DFT results

tetragonal intermetallic Ta$_{2}$RuNiSn$_{2}$ in I$\bar{4}$2d
functional: PBEsol
elastic-constant Debye temperature T$_{D}$: 329.1 K

tetragonal ordered Hf$_{0.5}$Zr$_{0.5}$GeO$_{4}$ in I$\bar{4}$m2
functional: PBEsol
calculated energy gap: 4.2 eV